Computed values

According to MS-B86bl, the (100) surface of Ruddlesden-Popper Sr2TiO4 (I4/mmm) (7.7 Å film) has a VBM depth below vacuum of 3.7 eV. At the PBEsol level, the (100) surface of CsO2Cl (Cmcm) (6.5 Å film) shows a VBM depth below vacuum of 4.5 eV. At the PBEsol level, the (100) surface of orthorhombic InAlAsSb (Pmn2<sub>1</sub>) (10.8 Å film) shows a VBM depth below vacuum of 5.0 eV. According to r2SCAN, the (100) surface of orthorhombic Sr<sub>2</sub>HfTe<sub>4</sub> (Pbam) (8.2 Å film) has a VBM depth below vacuum of 4.7 eV. According to SG4, the (001) surface of tetragonal SrZnCl<sub>4</sub> (I4<sub>1</sub>/a) (14.3 Å film) has a VBM depth below vacuum of 7.4 eV. At the r2SCAN+D3(BJ) level, the (100) surface of orthorhombic NaCaClBr<sub>2</sub> (Cmcm) (8.2 Å film) shows a VBM depth below vacuum of 6.5 eV. According to vdW-DF3-opt1, the (10-10) surface of hexagonal cesium auride oxide (P6<sub>3</sub>/mmc) (6.7 Å film) has a VBM depth below vacuum of 3.2 eV. At the PBEsol level, the (010) surface of monoclinic GaAlS<sub>2</sub>Se (Cm) (9.3 Å film) (remark: doubtful: the cells may differ in a second way, such as a distortion that only some of them made, so their differences needn't come from the stated change) shows a VBM depth below vacuum of 6.1 eV.